At the r2SCAN with spin–orbit coupling level, CsNa2Y2(BO3)(PO4)2 [Cmcm] shows a valence spin splitting of 0.00 meV, a valence spin splitting coefficient α of 0.00 eV Å, a conduction spin splitting of 0.00 meV and a conduction spin splitting coefficient α of 0.00 eV Å. According to r2SCAN with spin–orbit coupling, SrNiF$_6$ [R$\bar{3}$] has a valence spin splitting of 0.00 meV, a valence spin splitting coefficient α of 0.00 eV Å, a conduction spin splitting of 0.00 meV and a conduction spin splitting coefficient α of 0.00 eV Å. At the r2SCAN with spin–orbit coupling level, C$_{12}$H$_9$BrN$_2$ [P$\bar{1}$] shows a valence spin splitting of 0.00 meV, a valence spin splitting coefficient α of 0.00 eV Å, a conduction spin splitting of 0.00 meV and a conduction spin splitting coefficient α of 0.00 eV Å. According to r2SCAN with spin–orbit coupling, C$_9$H$_{14}$N$_2$O$_7$ [P2$_1$] has a valence spin splitting of 0.00 meV and a conduction spin splitting of 0.00 meV. According to r2SCAN with spin–orbit coupling, LiBa3SbO6 [R-3c] has a valence spin splitting of 0.00 meV, a valence spin splitting coefficient α of 0.00 eV Å, a conduction spin splitting of 0.00 meV and a conduction spin splitting coefficient α of 0.00 eV Å. At the r2SCAN with spin–orbit coupling level, K$_2$RuONBr$_5$ [Pnma] shows a valence spin splitting of 0.00 meV, a valence spin splitting coefficient α of 0.00 eV Å, a conduction spin splitting of 0.00 meV and a conduction spin splitting coefficient α of 0.00 eV Å. At the r2SCAN with spin–orbit coupling level, CaZn$_2$P$_2$ [P$\bar{3}$m1] shows a valence spin splitting of 0.00 meV, a valence spin splitting coefficient α of 0.00 eV Å, a conduction spin splitting of 0.00 meV and a conduction spin splitting coefficient α of 0.00 eV Å. At the r2SCAN with spin–orbit coupling level, Mg$_2$InSbN$_4$ [Pmn2$_1$] shows a valence spin splitting of 4 meV, a valence spin splitting coefficient α of 0.07 eV Å and a conduction spin splitting of 0.00 meV. At the r2SCAN with spin–orbit coupling level, Mg$_2$SbH [P2$_1$/m] shows a valence spin splitting of 0.00 meV, a valence spin splitting coefficient α of 0.00 eV Å, a conduction spin splitting of 0.00 meV and a conduction spin splitting coefficient α of 0.00 eV Å. At the r2SCAN with spin–orbit coupling level, C$_{20}$H$_6$F$_8$N$_6$O$_6$ [P$\bar{1}$] shows a valence spin splitting of 0.00 meV, a valence spin splitting coefficient α of 0.00 eV Å, a conduction spin splitting of 0.00 meV and a conduction spin splitting coefficient α of 0.00 eV Å. At the r2SCAN with spin–orbit coupling level, Fr$_3$(HSeO$_4$)(SeO$_4$) [Cm] shows a valence spin splitting of 7 meV and a conduction spin splitting of 0.00 meV. At the r2SCAN with spin–orbit coupling level, Cs$_3$AuF$_2$ [Pmc2$_1$] shows a valence spin splitting of 0.00 meV, a conduction spin splitting of 0.00 meV and a conduction spin splitting coefficient α of 0.15 eV Å. According to r2SCAN with spin–orbit coupling, PbBiVO$_5$ [C2/m] has a valence spin splitting of 0.00 meV, a valence spin splitting coefficient α of 0.00 eV Å, a conduction spin splitting of 0.00 meV and a conduction spin splitting coefficient α of 0.00 eV Å. According to r2SCAN with spin–orbit coupling, Y4O(NO3)(OH)9 [P21] has a valence spin splitting of 0.00 meV and a conduction spin splitting of 0.00 meV. At the r2SCAN with spin–orbit coupling level, LaPdSbO6 [P312] shows a valence spin splitting of 88 meV and a conduction spin splitting of 22 meV. According to r2SCAN with spin–orbit coupling, C13H12AlCl3N2 [P-1] has a valence spin splitting of 0.00 meV, a valence spin splitting coefficient α of 0.00 eV Å, a conduction spin splitting of 0.00 meV and a conduction spin splitting coefficient α of 0.00 eV Å. According to r2SCAN with spin–orbit coupling, C$_7$H$_4$N$_4$O$_3$Zn [P2$_1$/c] has a valence spin splitting of 0.00 meV, a valence spin splitting coefficient α of 0.00 eV Å, a conduction spin splitting of 0.00 meV and a conduction spin splitting coefficient α of 0.00 eV Å. According to r2SCAN with spin–orbit coupling, FrTlF$_2$ [C2/m] has a valence spin splitting of 0.00 meV, a valence spin splitting coefficient α of 0.00 eV Å, a conduction spin splitting of 0.00 meV and a conduction spin splitting coefficient α of 0.00 eV Å. At the r2SCAN with spin–orbit coupling level, LiVOsGe [F$\bar{4}$3m] shows a valence spin splitting of 15 meV, a valence spin splitting coefficient α of 0.29 eV Å and a conduction spin splitting of 0.00 meV. According to r2SCAN with spin–orbit coupling, C14H10N2Se [C2/c] has a valence spin splitting of 0.00 meV, a valence spin splitting coefficient α of 0.00 eV Å, a conduction spin splitting of 0.00 meV and a conduction spin splitting coefficient α of 0.00 eV Å. At the r2SCAN with spin–orbit coupling level, SrCuScTe$_2$S [Cmcm] shows a valence spin splitting of 0.00 meV, a valence spin splitting coefficient α of 0.00 eV Å, a conduction spin splitting of 0.00 meV and a conduction spin splitting coefficient α of 0.00 eV Å. At the r2SCAN with spin–orbit coupling level, HgN$_2$Br$_2$ [C2/m] shows a valence spin splitting of 0.00 meV, a valence spin splitting coefficient α of 0.00 eV Å, a conduction spin splitting of 0.00 meV and a conduction spin splitting coefficient α of 0.00 eV Å. At the r2SCAN with spin–orbit coupling level, SrAlB$_3$O$_6$F$_2$ [P2$_1$/c] shows a valence spin splitting of 0.00 meV, a valence spin splitting coefficient α of 0.00 eV Å, a conduction spin splitting of 0.00 meV and a conduction spin splitting coefficient α of 0.00 eV Å. According to r2SCAN with spin–orbit coupling, C$_{10}$H$_{15}$ClN$_4$OSZn [P$\bar{1}$] has a valence spin splitting of 0.00 meV, a valence spin splitting coefficient α of 0.00 eV Å, a conduction spin splitting of 0.00 meV and a conduction spin splitting coefficient α of 0.00 eV Å. According to r2SCAN with spin–orbit coupling, CaGeSiO$_5$ [C2/c] has a valence spin splitting of 0.00 meV, a valence spin splitting coefficient α of 0.00 eV Å, a conduction spin splitting of 0.00 meV and a conduction spin splitting coefficient α of 0.00 eV Å. At the r2SCAN with spin–orbit coupling level, NaGaWO$_5$ [C2/c] shows a valence spin splitting of 0.00 meV, a valence spin splitting coefficient α of 0.00 eV Å, a conduction spin splitting of 0.00 meV and a conduction spin splitting coefficient α of 0.00 eV Å. According to r2SCAN with spin–orbit coupling, RaHBr [P4/nmm] has a valence spin splitting of 0.00 meV, a valence spin splitting coefficient α of 0.00 eV Å, a conduction spin splitting of 0.00 meV and a conduction spin splitting coefficient α of 0.00 eV Å. At the r2SCAN with spin–orbit coupling level, C15H13BrCl2N2O3 [P-1] shows a valence spin splitting of 0.00 meV, a valence spin splitting coefficient α of 0.00 eV Å, a conduction spin splitting of 0.00 meV and a conduction spin splitting coefficient α of 0.00 eV Å. According to r2SCAN with spin–orbit coupling, Ba$_{13}$Sn$_8$Si$_6$As$_{22}$ [I$\bar{4}$2m] has a valence spin splitting of 7 meV, a valence spin splitting coefficient α of 0.17 eV Å and a conduction spin splitting of 0.00 meV. According to r2SCAN with spin–orbit coupling, Na$_2$CuAsS$_4$ [I$\bar{4}$] has a valence spin splitting of 0.00 meV and a conduction spin splitting of 0.00 meV. According to r2SCAN with spin–orbit coupling, LuGaO3 [P63/mmc] has a valence spin splitting of 0.00 meV, a valence spin splitting coefficient α of 0.00 eV Å, a conduction spin splitting of 0.00 meV and a conduction spin splitting coefficient α of 0.00 eV Å. At the r2SCAN with spin–orbit coupling level, ThOTe [P4/nmm] shows a valence spin splitting of 0.00 meV, a valence spin splitting coefficient α of 0.00 eV Å, a conduction spin splitting of 0.00 meV and a conduction spin splitting coefficient α of 0.00 eV Å.